First-principles data

When K3P in P63/mmc is calculated with PBE, the average volume per atom is 35.7 Å³/atom.
When substitutional Pb on the In site in CdInAlO<sub>4</sub> in R3m, #160 (under +1.5% of biaxial strain in the (0001) plane (on the ordered crystal's own axes), 1 in 4) is calculated with r2SCAN (remark: doubtful: it includes the strain energy of another functional's geometry), the energy of substitution is 2.61 eV.
When neutral antisite N on the C sublattice in HfZrCN in R3m, #160 (under +2% of biaxial strain in the (0001) plane, 28-atom cell, from the pure elements) is calculated with PBE, the formation enthalpy is -1.51 eV.
When rhombohedral Al$_{2}$GaInO$_{6}$ in R3 is calculated with GW (G0W0 from PBE), the calculated E<sub>gap</sub> is 5.16 eV.
When a neutral Zr-on-Ti antisite (site 1 of 2) in ZrTi3Si8 in Amm2 (36-atom cell) is calculated with r2SCAN, the avg. 1NN radial relaxation around the defect (+ outward, − inward) is 0.054 Å and the largest host-atom relaxation distance is 0.080 Å.
We ran PET-OMAD-S+D3(BJ) (machine-learned potential) on SnPtS<sub>4</sub> in P2/m, #10 (remark: without LO-TO splitting) and found that its ω<sub>max</sub>(Γ) is 333 cm-1.
When Sn<sub>3</sub>ZnO<sub>4</sub> in Pmm2, #25 is calculated with PBE+D3(BJ), the hole conductivity effective mass (directional harmonic mean) is 0.678 m_0, the G<sub>H</sub> is 19.07 GPa and the E<sub>VRH</sub> is 47.77 GPa.
We ran BLYP on HfGe<sub>2</sub>N<sub>4</sub> in Fd-3m, #227 and found that its calculated E<sub>gap</sub> is 2.47 eV.